DFT results

Crystal, Space group, System, Functional, Film refractive index at 204 nm, Thin-film extinction coefficient (k) at λ = 204 nm
rhombohedral tantalum vanadium oxide (TaV3O6), "R3, No. 146", "gap: HSE06, wavelength: 204, period: 106, width: 32, height: 158", "r²SCAN+U with the gap of HSE06, with independent particles", 2.55, 0.57